| Crystal | Space group | System | Theory | γ_surf [J/m^2] |
|---|---|---|---|---|
| Fe2P-type Pt2Ge | P-62m | (10-10) surface, 11.8 Å film | PET-OMAD-S (machine-learned potential) | 1.50 |